{"formula": "thermal-mode ALD of Mo3Si, step 1 Mo(CO)6, step 2 SiH4, step 3 H2, on the Si-terminated Mo3Si(110) growth surface", "case": "doses: 10 Pa for 2 s then 100 Pa for 10 s then 100 Pa for 10 s, with 5 s purges", "xc": "a mean-field microkinetic model on r²SCAN+rVV10//rev-vdW-DF2 (worse than guessing on published processes)", "remark": "this model missed its lab check; growth from the precursor alone may be false; the model has no sink for the precursor's carbon, so any that stays limits growth; no growth of Mo3Si; that may be false, as this functional puts deposition too far uphill", "net Mo growth per cycle (100 °C) [atoms/nm²]": 0.00, "net Si growth per cycle (100 °C) [atoms/nm²]": 0.00, "net Mo growth per cycle (200 °C) [atoms/nm²]": 0.00, "net Si growth per cycle (200 °C) [atoms/nm²]": 0.00, "net Mo growth per cycle (300 °C) [atoms/nm²]": 0.0092, "net Si growth per cycle (300 °C) [atoms/nm²]": 0.018}
{"formula": "amorphous ternary oxide containing gallium and zinc in a mole ratio of 2 to 1", "case": "O atom (bonded to 3 Ga; 3.06 Å from the defect) at an O vacancy (charge 0; the missing O was bonded to 3 Ga; nearest metals Ga at 1.4 Å, Ga at 1.6 Å, Ga at 2.3 Å, Zn at 3.2 Å and Ga at 3.3 Å)", "xc": "HSE06 on r²SCAN geometries", "remark": "such values missed their lab check; a learned potential made the glass", "quadrupole coupling C_Q of ¹⁷O [MHz]": 6.63}
{"formula": "substrate-free HfO2 film with a thickness of 6 cation layers, cut parallel to the (001) plane of the polar Pca21 crystal", "case": "polar axis: c, cell area: 26 Å², HF uptake: 1 per face per cell, face labels: as-cut polarization", "xc": "r²SCAN+rVV10", "remark": "not checked against measurements; the film left that phase as it relaxed, and what it became depends on the search; sensitive to the arrangement of H", "vacuum level at the polarization's positive face minus that at its negative face [eV]": 1.09}
{"formula": "gas-phase dissociative ionization e⁻ + SiCl3(OPh) → SiCl3⁺ + OPh + 2 e⁻", "xc": "PBE0-D3(BJ)//ωB97X-D3(BJ)", "remark": "not checked against measurements", "thermochemical threshold energy at 0 K [eV]": 11.90}